Computed values

DFT-PBEsol run on Ga2Te5 [I4/m], +1.2% uniaxial strain along [001] (remark: doubtful) finished: direction-averaged optical dielectric constant = 17.08, isotropically averaged refractive index n(λ → ∞) = 4.133
DFT-PBEsol run on ordered Ba0.5Sr1.5MgAs2 [Cm, no. 8], +1.5% uniaxial strain along [001], other dimensions held (remark: doubtful) finished: direction-averaged optical dielectric constant = 9.120, isotropically averaged refractive index n(λ → ∞) = 3.020
DFT-PBEsol run on Cs2AgAs [Cmcm, no. 63], +4.5% biaxial strain in the (001) plane, other dimensions held (remark: doubtful) finished: direction-averaged optical dielectric constant = 7.049, isotropically averaged refractive index n(λ → ∞) = 2.655
r2SCAN+D3(BJ)-ATM run on Sr2HfPtO6 [C2/m] finished: direction-averaged optical dielectric constant = 5.111, isotropically averaged refractive index n(λ → ∞) = 2.261